Computed values

* (010)-oriented CdMgTe4Zn2 surface [Cm], 9.0 Å thick: WC VBM depth below vacuum 5.44 eV
* MgCd2O3 [P3m1], (11-20) surface, 3.5 Å film: PBE VBM depth below vacuum 5.60 eV
* (11-20)-oriented MgSeSrTe surface [R3m], 4.3 Å thick: AM05 VBM depth below vacuum 4.58 eV
* antifluorite Rb2Se [Fm-3m], (111) surface, 18.4 Å film: HSE06@PBE VBM depth below vacuum 3.72 eV